Computed values

MnO3Zn (C2/m, no. 12) by r2SCAN+U → number of electrons in occupied 3d states per Zn atom 9.9, band center ε_3d − E_VBM of occupied Zn states -4.66 eV, number of electrons in occupied 3d states per Mn atom 4.8, band center ε_3d − E_VBM of occupied Mn states -3.88 eV, number of electrons in occupied 2p states per O atom 5.1, band center ε_2p − E_VBM of occupied O states -2.98 eV
Np2Ti2O5S2 (I4/mmm) by r2SCAN meta-GGA → number of electrons in occupied 2p states per O atom 4.8, band center ε_2p − E_VBM of occupied O states -5.35 eV, number of electrons in occupied 3p states per S atom 4.5, band center ε_3p − E_VBM of occupied S states -3.25 eV
Ag2Si2Yb (I4/mmm, no. 139) by r2SCAN meta-GGA → number of electrons in occupied 5d states per Yb atom 2.0, mean energy of the filled ytterbium 5d states measured from the Fermi level -3.82 eV, number of electrons in occupied 4f states per Yb atom 13.7, mean energy of the filled ytterbium 4f states measured from the Fermi level -0.32 eV, number of electrons in occupied 4d states per Ag atom 9.7, mean energy of the filled silver 4d states measured from the Fermi level -5.60 eV
Ag5Co2F12 (C2/m) by r2SCAN+U → number of electrons in occupied 4d states per Ag atom 9.8, band center ε_4d − E_VBM of occupied Ag states -1.44 eV, number of electrons in occupied 3d states per Co atom 6.7, band center ε_3d − E_VBM of occupied Co states -6.08 eV, number of electrons in occupied 2p states per F atom 5.7, band center ε_2p − E_VBM of occupied F states -4.43 eV